formula, symmetry, system, theory, remark, result
D03 Fe3Ga, -, -, DFT-PBE, -, lowest Γ-point phonon frequency excluding acoustic modes (imaginary reported as negative) 191.8 cm⁻¹
BaSb2O6, P-31m, "+2.4% biaxial strain parallel to (0001), zero out-of-plane strain", DFT-r2SCAN, -, lowest Γ-point phonon frequency excluding acoustic modes (imaginary reported as negative) 81.89 cm⁻¹
InLiO, P4/mmm, +0.8% biaxial strain in the (110) plane, PET-MAD-S 1.6 (machine-learned potential), -, lowest Γ-point phonon frequency excluding acoustic modes (imaginary reported as negative) 142.1 cm⁻¹
NbO2, -, "2D slab, uniaxially strained by -1.6% along a shortest lattice vector", DFT-PBEsol, -, lowest Γ-point phonon frequency excluding acoustic modes (imaginary reported as negative) 291.0 cm⁻¹
ScNbO4, I-4m2, -, SevenNet-l3i5 (machine-learned potential), -, lowest Γ-point phonon frequency excluding acoustic modes (imaginary reported as negative) -45.62 cm⁻¹
ordered Sr0.5Ba0.5TiO3, P4/mmm, -, CHGNet 0.3.0 (machine-learned potential), -, lowest Γ-point phonon frequency excluding acoustic modes (imaginary reported as negative) -190.2 cm⁻¹
Cs4TlF5, C2/m, -, SevenNet-l3i5 (machine-learned potential), -, lowest Γ-point phonon frequency excluding acoustic modes (imaginary reported as negative) -49.95 cm⁻¹
wurtzite CdSe, -, -, bond-order (force field), -, lowest Γ-point phonon frequency excluding acoustic modes (imaginary reported as negative) 53.74 cm⁻¹
hexagonal WC, -, biaxially strained by -4.5% in the (0001) plane, DFT-PBEsol, -, lowest Γ-point phonon frequency excluding acoustic modes (imaginary reported as negative) 625.0 cm⁻¹
BaMnPbBi, Imm2, -, PET-OMat-S (machine-learned potential), doubtful: it relaxed to a cell whose proportions differ from the given one's by over 8%, lowest Γ-point phonon frequency excluding acoustic modes (imaginary reported as negative) 10.54 cm⁻¹
ordered AlP0.5As0.5, P-4m2, sheared by +3.6% between the [100] and [001] axes, GFN1-xTB (tight binding), -, lowest Γ-point phonon frequency excluding acoustic modes (imaginary reported as negative) 85.96 cm⁻¹
TiTa2NbN4, R3m, -, PET-MAD-S 1.6 (machine-learned potential), -, lowest Γ-point phonon frequency excluding acoustic modes (imaginary reported as negative) 98.11 cm⁻¹
NaBiSe2, P4/mmm, -, DFT-PBE, -, lowest Γ-point phonon frequency excluding acoustic modes (imaginary reported as negative) -116.3 cm⁻¹
Sc3B5As8, Pm, -, PET-MAD-S 1.6 (machine-learned potential), -, lowest Γ-point phonon frequency excluding acoustic modes (imaginary reported as negative) 62.16 cm⁻¹
ordered Si0.5Ge0.125Sn0.375, R3m, -, PET-MAD-S 1.6 (machine-learned potential), -, lowest Γ-point phonon frequency excluding acoustic modes (imaginary reported as negative) 36.02 cm⁻¹
HfSnSe4, -, 2D slab, PET-OMat-S (machine-learned potential), -, lowest Γ-point phonon frequency excluding acoustic modes (imaginary reported as negative) 27.01 cm⁻¹
CuAu-ordered GaAs0.5Sb0.5, P-4m2, biaxially strained by -1.2% in the (001) plane, MACE-MPA-0 (machine-learned potential), -, lowest Γ-point phonon frequency excluding acoustic modes (imaginary reported as negative) 63.20 cm⁻¹
AuCl, P6_3mc, -, DFT-PBEsol, -, lowest Γ-point phonon frequency excluding acoustic modes (imaginary reported as negative) -65.11 cm⁻¹
TaGe, P63/mmc, -, DFT-PBE, -, lowest Γ-point phonon frequency excluding acoustic modes (imaginary reported as negative) 31.10 cm⁻¹
Cd4SSeTe2, Pm, +3% biaxial strain in the (001) plane, PET-OMat-S (machine-learned potential), -, lowest Γ-point phonon frequency excluding acoustic modes (imaginary reported as negative) 29.66 cm⁻¹
Mg3Pd3As4, P-43m, -, MACE-MPA-0 (machine-learned potential), -, lowest Γ-point phonon frequency excluding acoustic modes (imaginary reported as negative) 14.60 cm⁻¹
In2AlAsSb2, Imm2, biaxially strained by -3% in the (001) plane, SevenNet-0 (machine-learned potential), -, lowest Γ-point phonon frequency excluding acoustic modes (imaginary reported as negative) 41.74 cm⁻¹
VMnNi6, Pmm2, -, SevenNet-0 (machine-learned potential), -, lowest Γ-point phonon frequency excluding acoustic modes (imaginary reported as negative) 133.9 cm⁻¹
ordered Cs0.5K0.5F, P4/mmm, -, DFT-PBE, -, lowest Γ-point phonon frequency excluding acoustic modes (imaginary reported as negative) -27.11 cm⁻¹; average ε∞ 2.136